formula; space group; case; theory; remark; result
extra Co atom in borophosphosilicate glass with 3 B and 2 P per 14 Si; -; charge -1, mean over cells' lowest sites; DFT-r2SCAN; "this method missed its lab check; the glass is a bond-switching model"; distance from Co to its nearest atom 1.85 Å
silicon; Fd-3m; Co substituting for Si at an undissociated 60° dislocation, Burgers vector 1/2⟨110⟩, line along ⟨110⟩, glide plane (111), core structure: glide set, with a 5/7 ring and its core atoms paired along the line, one defect per 15.4 Å of line; DFT-r2SCAN; -; "distance from Co to its nearest atom (at the core, charge 0) 2.20 Å; Löwdin charge of Co (at the core, charge 0) 0.53 e; Hirshfeld moment of Co (at the core, charge 0) 1.05 μB; distance of its best site from the core's centre (charge 0) 2.5 Å; excess Voronoi volume of its best site in the clean core (charge 0) -0.3 %"